Simulation summary

r²SCAN+rVV10 gives the reaction SiH2Cl2(g) → SiHCl2* + H* (dissociative adsorption) at two neighbouring atoms of a step's edge (bare C and bare C) on 4H-polytype SiC, (0001) surface with bilayer steps, remaining dangling bonds terminated by H (2.62 nm² slab cell) a Si-C distance at the transition state (a bond that the reaction forms) of 4.11 Å, a H-C distance at the transition state (a bond that the reaction forms) of 1.57 Å, a Si-H distance at the transition state (a bond that the reaction breaks) of 1.64 Å and a lower bound on the transition state's imaginary frequency of 1051 cm-1.